Calculated properties

Q: What does HSE06 on r2SCAN geometries give for an O atom (bonded to 1 In, 2 Ga and 1 Zn; 3.50 Å from the defect) at interstitial H (charge -1; as a hydroxyl; nearest metals In at 2.4 Å, Ga at 2.5 Å, In at 2.8 Å, In at 2.8 Å and In at 3.2 Å) in amorphous oxide with a metal composition of In:Ga:Zn = 2:1:1 (remark: such values missed their lab check; a learned potential made the glass; it may ionize in a larger cell; metals trap two of the electrons, and in HSE06 such forms are almost never as stable as charge +1; includes a lasting rearrangement of the glass)?
A: The ¹⁷O C_Q is 2.48 MHz.

Task: estimate the LAK on r2SCAN geometries result for an O atom (bonded to 3 Ga; 2.40 Å from the defect) at interstitial H (charge -1; as H on metal; nearest metals Ga at 1.6 Å, Ga at 2.1 Å, Ga at 2.5 Å, Ga at 3.0 Å and Ga at 3.7 Å) in amorphous oxide of Ga and Zn in the atomic ratio 5:1 (remark: such values missed their lab check; a learned potential made the glass; usually not the lowest form at this charge; includes a lasting rearrangement of the glass).
Answer: ¹⁷O C_Q 4.70 MHz

Q: What does HSE06 on r2SCAN geometries give for an O atom (bonded to 4 Zn; 2.67 Å from the defect) at an O vacancy (charge 0; the missing O was bonded to 1 In and 3 Zn; nearest metals In at 2.1 Å, Zn at 2.2 Å, Zn at 2.5 Å, Zn at 2.7 Å and Zn at 3.1 Å) in amorphous In-Zn oxide (In:Zn = 1:5) (remark: such values missed their lab check; a learned potential made the glass; it may ionize in a larger cell)?
A: The ¹⁷O C_Q is -2.17 MHz.

Q: What does r2SCAN meta-GGA give for an O atom (bonded to 2 In and 1 Ga; 2.82 Å from the defect) at interstitial H (charge -1; as H on metal; nearest metals Ga at 1.6 Å, Zn at 1.8 Å, Ga at 2.9 Å, Ga at 3.2 Å and In at 3.4 Å) in amorphous oxide with a metal composition of In:Ga:Zn = 3:2:1 (remark: such values missed their lab check; a learned potential made the glass; usually not the lowest form at this charge)?
A: The ¹⁷O C_Q is 5.79 MHz and the EFG tensor asymmetry is 0.06.

Task: estimate the r2SCAN with semicore states result for an O atom (bonded to 2 Ga and 1 Zn at 1.85 to 1.92 Å) in amorphous oxide with a metal composition of In:Ga:Zn = 1:4:1 (pristine structure from quench run 4) (remark: such values missed their lab check; a learned potential made the glass).
Answer: ¹⁷O C_Q 4.94 MHz

Q: What does LAK on r2SCAN geometries give for an O atom (bonded to 1 Ga and 3 Zn; 3.22 Å from the defect) at an O vacancy (charge 0; the missing O was bonded to 1 Ga and 2 Zn; nearest metals Ga at 1.5 Å, Zn at 1.6 Å, Zn at 1.7 Å, Zn at 3.5 Å and Zn at 3.6 Å) in amorphous oxide of Ga and Zn in the atomic ratio 1:1 (remark: such values missed their lab check; a learned potential made the glass)?
A: The ¹⁷O C_Q is 3.35 MHz.

Task: estimate the HSE06 on r2SCAN geometries result for an O atom (bonded to 3 Ga; 2.97 Å from the defect) at an O vacancy (charge 0; the missing O was bonded to 2 In and 2 Ga; nearest metals Ga at 1.6 Å, In at 2.0 Å, In at 2.2 Å, Ga at 2.2 Å and Zn at 3.5 Å) in amorphous oxide with a metal composition of In:Ga:Zn = 2:3:1 (remark: such values missed their lab check; a learned potential made the glass).
Answer: ¹⁷O C_Q 4.75 MHz

Q: What does r2SCAN with semicore states give for an O atom (bonded to 1 In and 2 Ga at 1.91 to 2.15 Å) in amorphous oxide with a metal composition of In:Ga:Zn = 1:2:1 (pristine structure from quench run 8) (remark: such values missed their lab check; a learned potential made the glass)?
A: The ¹⁷O C_Q is 6.79 MHz.

Task: estimate the r2SCAN meta-GGA result for an O atom (bonded to 1 In and 2 Ga; 2.72 Å from the defect) at interstitial H (charge -1; as H on metal; nearest metals Ga at 1.6 Å, In at 2.3 Å, Ga at 3.0 Å, In at 3.1 Å and Ga at 3.2 Å) in amorphous oxide of In and Ga in the atomic ratio 1:5 (remark: such values missed their lab check; a learned potential made the glass; usually not the lowest form at this charge).
Answer: ¹⁷O C_Q 5.74 MHz and EFG tensor asymmetry 0.34

Task: estimate the r2SCAN meta-GGA result for an O atom (bonded to 3 In; 3.72 Å from the defect) at an O vacancy (charge +2; the missing O was bonded to 2 In and 2 Ga; nearest metals Ga at 2.3 Å, Ga at 2.3 Å, In at 2.4 Å, In at 2.4 Å and In at 3.6 Å) in amorphous oxide of In and Ga in the atomic ratio 2:1 (remark: such values missed their lab check; a learned potential made the glass).
Answer: ¹⁷O C_Q 4.87 MHz and EFG tensor asymmetry 0.31

Q: What does r2SCAN meta-GGA give for an O atom (bonded to 2 In and 1 Ga; to 3 In and 1 Ga without the defect; 2.70 Å from the defect) at an O vacancy (charge +2; the missing O was bonded to 2 In and 1 Ga; nearest metals Ga at 2.1 Å, In at 2.5 Å, In at 2.7 Å, In at 3.1 Å and In at 3.2 Å) in amorphous oxide of In and Ga in the atomic ratio 3:1 (remark: such values missed their lab check; a learned potential made the glass; the sign means little, as η is near 1)?
A: The ¹⁷O C_Q is 5.00 MHz and the EFG tensor asymmetry is 0.94.

Task: estimate the r2SCAN meta-GGA result for an O atom (bonded to 2 Ga and 1 Zn; 2.55 Å from the defect) at an O vacancy holding two H (charge 0; as two H on metals; the missing O was bonded to 2 Ga and 2 Zn; nearest metals Ga at 2.2 Å, Ga at 2.4 Å, Zn at 2.5 Å, Zn at 2.6 Å and Ga at 3.6 Å) in amorphous oxide of Ga and Zn in the atomic ratio 2:1 (remark: such values missed their lab check; a learned potential made the glass).
Answer: ¹⁷O C_Q 4.84 MHz and EFG tensor asymmetry 0.39

Q: What does r2SCAN meta-GGA give for an O atom (bonded to 1 In and 2 Ga; 1.78 Å from the defect) at interstitial H (charge -1; as a hydroxyl; nearest metals Ga at 2.6 Å, Ga at 2.7 Å, In at 2.7 Å, In at 2.8 Å and In at 3.2 Å) in amorphous oxide with a metal composition of In:Ga:Zn = 3:1:1 (remark: such values missed their lab check; a learned potential made the glass; metals trap two of the electrons, and in HSE06 such forms are almost never as stable as charge +1; the sign means little, as η is near 1)?
A: The ¹⁷O C_Q is 3.70 MHz and the EFG tensor asymmetry is 1.

Task: estimate the LAK on r2SCAN geometries result for an O atom (bonded to 1 In, 1 Ga and 1 Zn; to 2 In, 1 Ga and 1 Zn without the defect; 2.78 Å from the defect) at an O vacancy holding one H (charge +1; as H on metal; the missing O was bonded to 1 In, 1 Ga and 1 Zn; nearest metals Zn at 1.8 Å, In at 2.0 Å, Ga at 2.5 Å, Ga at 3.3 Å and In at 3.7 Å) in amorphous InGaZnO4 generated with a cooling rate of 3 K/ps (remark: such values missed their lab check; a learned potential made the glass).
Answer: ¹⁷O C_Q 4.22 MHz

Q: What does HSE06 on r2SCAN geometries give for an O atom (bonded to 4 Zn; 3.66 Å from the defect) at an O vacancy holding one H (charge +1; as H on metal; the missing O was bonded to 1 Ga and 3 Zn; nearest metals Ga at 1.7 Å, Zn at 2.2 Å, Zn at 2.3 Å, Zn at 2.6 Å and Zn at 3.4 Å) in amorphous oxide of Ga and Zn in the atomic ratio 1:2 (remark: such values missed their lab check; a learned potential made the glass)?
A: The ¹⁷O C_Q is 4.06 MHz.

Task: estimate the LAK on r2SCAN geometries result for an O atom (bonded to 1 In, 1 Ga and 1 Zn; 3.53 Å from the defect) at an O vacancy holding one H (charge -1; as H on metal; the missing O was bonded to 2 Ga and 1 Zn; nearest metals Ga at 1.5 Å, Ga at 1.7 Å, Zn at 2.3 Å, Ga at 3.2 Å and Ga at 3.3 Å) in amorphous oxide with a metal composition of In:Ga:Zn = 1:3:2 (remark: such values missed their lab check; a learned potential made the glass; metals trap two of the electrons, and in HSE06 such forms are almost never as stable as charge +1).
Answer: ¹⁷O C_Q 4.56 MHz

Q: What does r2SCAN meta-GGA give for an O atom (bonded to 4 In; 3.94 Å from the defect) at an O vacancy holding one H (charge -1; as H on metal; the missing O was bonded to 2 In and 2 Zn; nearest metals Zn at 1.8 Å, In at 1.9 Å, In at 1.9 Å, Zn at 2.5 Å and Zn at 3.1 Å) in amorphous oxide with a metal composition of In:Ga:Zn = 5:1:6 (remark: such values missed their lab check; a learned potential made the glass; the structure isn't a minimum in HSE06; metals trap two of the electrons, and in HSE06 such forms are almost never as stable as charge +1; the sign means little, as η is near 1)?
A: The ¹⁷O C_Q is -1.26 MHz and the EFG tensor asymmetry is 0.98.

Q: What does HSE06 on r2SCAN geometries give for an O atom (bonded to 2 In and 2 Ga; 3.86 Å from the defect) at interstitial H (charge +1; as a hydroxyl; nearest metals Ga at 2.2 Å, Ga at 2.4 Å, Ga at 2.7 Å, Ga at 2.7 Å and Ga at 2.8 Å) in amorphous oxide of In and Ga in the atomic ratio 1:2 (remark: such values missed their lab check; a learned potential made the glass; includes a lasting rearrangement of the glass)?
A: The ¹⁷O C_Q is -2.76 MHz.

Task: estimate the HSE06 on r2SCAN geometries result for an O atom (bonded to 2 In and 2 Zn; 3.16 Å from the defect) at interstitial H (charge -1; as a hydroxyl; nearest metals Zn at 2.4 Å, Ga at 2.4 Å, Zn at 2.4 Å, Zn at 2.7 Å and Ga at 3.1 Å) in amorphous oxide with a metal composition of In:Ga:Zn = 2:1:3 (remark: such values missed their lab check; a learned potential made the glass; it may ionize in a larger cell; metals trap two of the electrons, and in HSE06 such forms are almost never as stable as charge +1).
Answer: ¹⁷O C_Q 1.59 MHz

Q: What does LAK on r2SCAN geometries give for an O atom (bonded to 3 In; 3.14 Å from the defect) at an O vacancy holding one H (charge +1; as H on metal; the missing O was bonded to 4 In; nearest metals In at 2.0 Å, In at 2.3 Å, In at 2.4 Å, In at 2.8 Å and In at 4.0 Å) in a-In2O3 (remark: such values missed their lab check; a learned potential made the glass)?
A: The ¹⁷O C_Q is 5.11 MHz.

Task: estimate the LAK on r2SCAN geometries result for an O atom (bonded to 2 In and 1 Ga; 3.70 Å from the defect) at interstitial H (charge -1; as a hydroxyl; nearest metals Ga at 2.6 Å, In at 2.6 Å, In at 2.6 Å, Ga at 3.1 Å and In at 3.2 Å) in amorphous oxide of In and Ga in the atomic ratio 1:1 (remark: such values missed their lab check; a learned potential made the glass; it may ionize in a larger cell; metals trap two of the electrons, and in HSE06 such forms are almost never as stable as charge +1; includes a lasting rearrangement of the glass).
Answer: ¹⁷O C_Q 4.19 MHz

Task: estimate the LAK on r2SCAN geometries result for an O atom (bonded to 2 In, 1 Ga and 1 Zn; 2.91 Å from the defect) at interstitial H (charge +1; as a hydroxyl; nearest metals Zn at 2.5 Å, In at 2.6 Å, In at 2.7 Å, Zn at 2.9 Å and In at 3.1 Å) in amorphous oxide with a metal composition of In:Ga:Zn = 2:1:2 (remark: such values missed their lab check; a learned potential made the glass).
Answer: ¹⁷O C_Q -2.69 MHz

Q: What does r2SCAN meta-GGA give for an O atom (bonded to 1 Ga and 3 Zn; 3.65 Å from the defect) at an O vacancy holding one H (charge +1; as H on metal; the missing O was bonded to 1 Ga and 2 Zn; nearest metals Ga at 1.7 Å, Zn at 1.9 Å, Zn at 2.1 Å, Ga at 3.2 Å and Zn at 3.2 Å) in amorphous Ga-Zn oxide (Ga:Zn = 1:5) (remark: such values missed their lab check; a learned potential made the glass)?
A: The ¹⁷O C_Q is 2.87 MHz and the EFG tensor asymmetry is 0.86.

Q: What does r2SCAN meta-GGA give for an O atom (bonded to 3 In and 1 Zn; 3.91 Å from the defect) at an O vacancy holding one H (charge +1; as H on metal; the missing O was bonded to 4 In; nearest metals In at 2.0 Å, In at 2.4 Å, In at 2.4 Å, In at 2.9 Å and In at 3.4 Å) in amorphous In-Zn oxide (In:Zn = 5:1) (remark: such values missed their lab check; a learned potential made the glass)?
A: The ¹⁷O C_Q is 2.39 MHz and the EFG tensor asymmetry is 0.47.

Task: estimate the HSE06 on r2SCAN geometries result for an O atom (bonded to 2 In and 2 Zn; 2.99 Å from the defect) at an O vacancy with one H 2.5 Å away (charge -1; as H on metal; the missing O was bonded to 1 In and 3 Zn; the metals nearest to the vacant site are In at 1.6 Å, Zn at 1.8 Å, Zn at 1.8 Å, Zn at 2.1 Å and In at 3.4 Å) in amorphous oxide of In and Zn in the atomic ratio 1:2 (remark: such values missed their lab check; a learned potential made the glass; it may ionize in a larger cell; metals trap two of the electrons, and in HSE06 such forms are almost never as stable as charge +1).
Answer: ¹⁷O C_Q -3.08 MHz

Q: What does HSE06 on r2SCAN geometries give for an O atom (bonded to 2 Ga and 1 Zn; 2.79 Å from the defect) at an O vacancy holding one H (charge -1; as H on metal; the missing O was bonded to 1 Ga and 3 Zn; nearest metals Zn at 1.9 Å, Zn at 2.0 Å, Ga at 2.1 Å, Zn at 2.7 Å and Ga at 2.8 Å) in amorphous In-Ga-Zn oxide (In:Ga:Zn = 1:3:6) (remark: such values missed their lab check; a learned potential made the glass; metals trap two of the electrons, and in HSE06 such forms are almost never as stable as charge +1)?
A: The ¹⁷O C_Q is 5.14 MHz.

Task: estimate the LAK on r2SCAN geometries result for an O atom (bonded to 3 Ga; 2.98 Å from the defect) at an O vacancy (charge 0; the missing O was bonded to 3 Ga; nearest metals Ga at 1.4 Å, Ga at 1.7 Å, Ga at 2.3 Å, Ga at 3.0 Å and Ga at 3.6 Å) in a-Ga2O3 (remark: such values missed their lab check; a learned potential made the glass).
Answer: ¹⁷O C_Q 4.07 MHz

Q: What does LAK on r2SCAN geometries give for an O atom (bonded to 3 In and 1 Ga; to 3 In without the defect; 3.52 Å from the defect) at interstitial H (charge +1; as a hydroxyl; nearest metals Ga at 2.4 Å, In at 2.6 Å, In at 2.8 Å, In at 2.9 Å and Zn at 3.2 Å) in amorphous oxide with a metal composition of In:Ga:Zn = 10:1:1 (remark: such values missed their lab check; a learned potential made the glass; includes a lasting rearrangement of the glass)?
A: The ¹⁷O C_Q is -1.99 MHz.

Q: What does HSE06 on r2SCAN geometries give for an O atom (bonded to 2 In and 2 Zn; 3.05 Å from the defect) at an O vacancy holding one H (charge +1; as H on metal; the missing O was bonded to 1 In and 2 Zn; nearest metals Zn at 1.9 Å, Zn at 2.0 Å, In at 2.1 Å, In at 3.3 Å and Ga at 3.4 Å) in amorphous oxide with a metal composition of In:Ga:Zn = 3:1:2 (remark: such values missed their lab check; a learned potential made the glass)?
A: The ¹⁷O C_Q is 2.95 MHz.

Task: estimate the r2SCAN meta-GGA result for an O atom (bonded to 1 Ga and 2 Zn; 2.89 Å from the defect) (the higher in coupling of 2 such) at interstitial H (charge -1; as H on metal; nearest metals Zn at 1.6 Å, Ga at 2.2 Å, Ga at 2.6 Å, Ga at 3.0 Å and Zn at 3.1 Å) in amorphous oxide with a metal composition of In:Ga:Zn = 1:1:4 (remark: such values missed their lab check; a learned potential made the glass; usually not the lowest form at this charge; includes a lasting rearrangement of the glass).
Answer: ¹⁷O C_Q 4.73 MHz and EFG tensor asymmetry 0.65

Q: What does HSE06 on r2SCAN geometries give for an O atom (bonded to 2 In and 1 Zn; 3.59 Å from the defect) at an O vacancy with one H 4.4 Å away (charge -1; as H on metal; the missing O was bonded to 2 In and 2 Zn; the metals nearest to the vacant site are In at 1.8 Å, In at 2.0 Å, Zn at 2.2 Å, Zn at 3.2 Å and In at 3.5 Å) in amorphous oxide of In and Zn in the atomic ratio 2:1 (remark: such values missed their lab check; a learned potential made the glass; the structure isn't a minimum in HSE06; it may ionize in a larger cell; metals trap two of the electrons, and in HSE06 such forms are almost never as stable as charge +1)?
A: The ¹⁷O C_Q is 5.36 MHz.